Calculated properties

Q: What does r2SCAN+rVV10 give for a surface Al atom (bonded to 6 Ru and 2 Al, and to C and Pt of the adsorbate; 0.2 Å above the adsorbate-free surface's top heavy atom) beside intact adsorbed Pt(MeCp)Me3 on clean (110) surface of RuAl (adsorbed at an areal density of 1.00/nm²) (remark: partly dissociated, with a bond stretched by over 18%; at best metastable, as a reacted form is lower)?
A: The smallest bonded Al–Ru distance is 2.57 Å, the length of the longest aluminum–ruthenium bond is 2.70 Å, the shortest Al–Al bond is 2.94 Å, the longest Al–Al bond length is 3.00 Å, the Al–C bond length to the adsorbate is 2.30 Å and the Al–Pt bond length to the adsorbate is 2.73 Å.